DFT results

Crystal	System	Method	Remark	Result
SiO2(101) (α-cristobalite, single SiOH: 4.9 nm⁻²)	C atom (in C10H11HfO; bonded to H, 2 C and Hf; one of 10 alike) of the adsorbed product of the step O-Hf(C5H5)2Cl* + H2O → O-Hf(C5H5)2(OH)* + HCl (earlier: HfCp2Cl2 binds at O-H and loses Cl as HCl), surface concentration Γ = 0.61 nm⁻²	PBEsol ΔSCF on r2SCAN+rVV10 geometries	its lab check passed, but had no case like this; the product may have lower forms	C 1s binding energy (referenced to the vacuum level of the adsorbate-free surface, calibrated to one measured line) 290.39 eV
bare (110) face of NiAl	C atom (bonded to O and 2 C, and to Ni of the surface; one of 2 alike) of intact adsorbed hexafluoroacetylacetone (enol), surface concentration Γ = 1.08 nm⁻²	r2SCAN ΔSCF on r2SCAN+rVV10 geometries	its lab check passed, but had no case like this	carbon 1s electron binding energy below the Fermi level after calibration against a single experimental peak 285.87 eV